crystal & space group & functional & result \\
\hline
monoclinic Tl$_2$PbNi$_2$O$_6$ & C2/m, no. 12 & r2SCAN+U & ΔH$_f$ -0.88 eV per atom \\
orthorhombic Sc$_3$ZrTi & Amm2, no. 38 & r2SCAN meta-GGA & resistivity × MFP, worst axis 60.9 ×10⁻¹⁶ Ω m²; charge-current spin polarization P$_j$ 25 % \\
tetragonal ordered Mg$_2$In$_{2.5}$Ga$_{0.5}$ & P4/mmm, no. 123 & r2SCAN meta-GGA & 450 nm reflectance 85 %; 550 nm reflectance 87 %; 633 nm reflectance 87 %; 650 nm reflectance 87 % \\
cubic ScMgPdAu & F$\bar{4}$3m, no. 216 & r2SCAN meta-GGA & modulus of rigidity (G) 36.4 GPa; Young's modulus E 98.2 GPa; ν 0.35; ρ$_{calc}$ 8.79 g/cc; bulk modulus 109 GPa; universal anisotropy 0.55 \\